* BaYbCdSb2 [Cmc21, No. 36]: r²SCAN+rVV10 interband ε2 (0.5 eV) 6.8, interband ε2 (0.75 eV) 5.0, interband ε2 (1 eV) 4.3, interband ε2 (1.25 eV) 4.1, interband ε2 (1.5 eV) 3.6, interband ε2 (2 eV) 5.6
* Pt3GeSi2 [P21/m, No. 11]: r²SCAN interband ε2 (0.5 eV) 67, interband ε2 (0.75 eV) 40, interband ε2 (1 eV) 28, interband ε2 (1.25 eV) 20, interband ε2 (1.5 eV) 18, interband ε2 (2 eV) 16
* YScPdCu [Amm2, No. 38]: r²SCAN interband ε2 (0.5 eV) 72, interband ε2 (0.75 eV) 63, interband ε2 (1 eV) 35, interband ε2 (1.25 eV) 29, interband ε2 (1.5 eV) 18, interband ε2 (2 eV) 13
* ZrNiAs [P-6m2, No. 187]: r²SCAN interband ε2 (3 eV) 12, interband ε2 (5 eV) 10
* MoPt14Cu [P4/mmm, No. 123]: r²SCAN interband ε2 (0.5 eV) 176, interband ε2 (0.75 eV) 106, interband ε2 (1 eV) 102, interband ε2 (1.25 eV) 71, interband ε2 (1.5 eV) 49, interband ε2 (2 eV) 26
* HfTi2Zn [P4/mmm, No. 123]: r²SCAN interband ε2 (0.5 eV) 76, interband ε2 (0.75 eV) 44, interband ε2 (1 eV) 44, interband ε2 (1.25 eV) 35, interband ε2 (1.5 eV) 31, interband ε2 (2 eV) 23
* Ca2Pt4ZnGe3 [P-4m2, No. 115]: r²SCAN interband ε2 (0.5 eV) 78, interband ε2 (0.75 eV) 50, interband ε2 (1 eV) 31, interband ε2 (1.25 eV) 23, interband ε2 (1.5 eV) 18, interband ε2 (2 eV) 11
* BaCa [Pmma, No. 51]: r²SCAN interband ε2 (0.5 eV) 36, interband ε2 (0.75 eV) 25, interband ε2 (1 eV) 22, interband ε2 (1.25 eV) 17, interband ε2 (1.5 eV) 14, interband ε2 (2 eV) 11
* Sc4Cu2ZnGa [R-3m, No. 166]: r²SCAN interband ε2 (3 eV) 11, interband ε2 (5 eV) 9.7
* Ti11Sb5 [I422]: r²SCAN interband ε2 (0.5 eV) 57, interband ε2 (0.75 eV) 44, interband ε2 (1 eV) 36, interband ε2 (1.25 eV) 30, interband ε2 (1.5 eV) 26, interband ε2 (2 eV) 18
* Sc3Pd4Zn4 [Immm]: r²SCAN interband ε2 (0.5 eV) 114, interband ε2 (0.75 eV) 79, interband ε2 (1 eV) 48, interband ε2 (1.25 eV) 32, interband ε2 (1.5 eV) 24, interband ε2 (2 eV) 16
* MgIr7 [Fm-3m]: r²SCAN interband ε2 (0.5 eV) 170, interband ε2 (0.75 eV) 106, interband ε2 (1 eV) 58, interband ε2 (1.25 eV) 49, interband ε2 (1.5 eV) 40, interband ε2 (2 eV) 29